Simulation summary

[DFT (r2SCAN)] orthorhombic La14YMg (space group #38): E_f = 0.01 eV per atom
[DFT (r2SCAN)] trigonal Zn2Ga4Al3 (space group #156): E_f = 0.12 eV per atom
[DFT (r2SCAN)] cubic BiCu3O4 (space group #223): E_f = -0.77 eV per atom
[DFT (r2SCAN)] orthorhombic Ca3Ag2Sn3 (space group #63): E_f = -0.58 eV per atom
[r2SCAN+rVV10] monoclinic K3Y2PuS6 (space group #12): E_f = -2.13 eV per atom
[r2SCAN+rVV10] orthorhombic C20H30Br2Th (space group #42): E_f = -0.23 eV per atom
[DFT (r2SCAN)] YNi2Al (space group Pmmn): E_f = -0.53 eV per atom
[DFT (r2SCAN)] Ir3ZnIn2 (space group P4/mmm): E_f = -0.17 eV per atom